DFT results

low-density a-InGaZnO4 model with ρ = 5.53 g·cm⁻³, In atom (neighbours O at 2.05, 2.11 and 2.18 Å; nearest metal Zn at 3.30 Å; 2.51 Å from the defect) with the most spin in its sphere at an O vacancy holding one H (charge 0; as H on metal; the missing O was bonded to 3 In and 1 Ga; nearest metals Ga at 1.9 Å, In at 2.3 Å, In at 2.5 Å, In at 2.8 Å and In at 2.9 Å) / r²SCAN (remark: not checked against measurements; a learned potential made the glass; this method's Ga and In couplings were 30 to 70% too small in two measured radicals; the isotropic part lacks core polarization; this form is never the stable one in HSE06) / isotropic ¹¹⁵In hyperfine coupling: 5511 MHz / principal ¹¹⁵In hyperfine value (smallest in size): 5400 MHz / principal ¹¹⁵In hyperfine value (middle in size): 5405 MHz / principal ¹¹⁵In hyperfine value (largest in size): 5728 MHz